a (1 0 0)-oriented Sc4RuCo surface (space group No. 97) (12.5 Å slab) was studied in r²SCAN, where its density of states within about 0.2 eV of the Fermi level equals 0.750 states/eV per atom.